DFT results

| Crystal | System | Functional | Remark | Result |
|---|---|---|---|---|
| methyl-functionalized amorphous SiO2 (model of SiOCH) with 2.8 Si-CH3/nm² and 1.4 OH/nm² | reaction OH* + tBuCOOH → O2CtBu* + H2O (tBuCOOH = pivalic acid), 1.45 nm² surface unit cell, gas-phase pressure of 10 Pa | transition-state theory on optB88-vdW//r²SCAN+rVV10 | r2SCAN+rVV10 missed its lab check on sticking probabilities; one patch of a glass that a learned potential made; the slab may have a lower form | Arrhenius activation energy referenced to the adsorbed state at 250 °C 1.07 eV; log10[k(250 °C)/s⁻¹] for the adsorbed precursor state reacting 1.8; log10 of the rate constant of the reverse reaction in s⁻¹ at 250 °C 7.2; log10 of the reaction probability per surface collision at 250 °C -6.8 |
| β-Si3N4(0001) surface terminated with 6.0 OH nm⁻² and 6.0 NH nm⁻² | reaction Ru(tmm)(CO)3 → Ru(tmm)(CO)2* + CO (Ru(tmm)(CO)3 = tricarbonyl(trimethylenemethane)ruthenium) at a full inhibitor layer of (dimethylamino)trimethylsilane (bound by SiMe3(NMe2) + H* → SiC3H9* + C2H7N; 2.0 per nm²), 1.50 nm² surface unit cell, gas-phase pressure of 10 Pa | transition-state theory on optB88-vdW//r²SCAN+rVV10 | not checked against measurements; a higher saddle may lie on the way; an unconfirmed saddle; the slab has a lower form; with estimated vibrations | Arrhenius activation energy referenced to the adsorbed state at 250 °C 2.92 eV; log10[k(250 °C)/s⁻¹] for the adsorbed precursor state reacting -14.6; log10 of the rate constant of the reverse reaction in s⁻¹ at 250 °C 8.9; log10 of the reaction probability per surface collision at 250 °C -27.9 |
| bare (0001) face of ruthenium | reaction HfCp(NMe2)3 → C11H22HfN3* + H* (by C-H scission; HfCp(NMe2)3 = (cyclopentadienyl)tris(dimethylamido)hafnium) at a full inhibitor layer of methanesulfonic acid (bound by MeSO3H → CH3SO3* + ½ H2; 5.7 per nm²), 1.57 nm² surface unit cell, gas-phase pressure of 10 Pa | transition-state theory on r²SCAN+rVV10 | not checked against measurements; a higher saddle may lie on the way; an inhibitor lifts off the surface, over an unknown barrier; includes a rearrangement of the surface; the inhibitors move aside, over an unknown barrier; with estimated vibrations | Arrhenius activation energy referenced to the adsorbed state at 250 °C 1.22 eV; log₁₀ of the Arrhenius prefactor for the surface reaction starting from the adsorbed state, in s⁻¹, at 250 °C 8.4; log10[k(250 °C)/s⁻¹] for the adsorbed precursor state reacting -3.4; log10 of the reaction probability per surface collision at 250 °C -16.2 |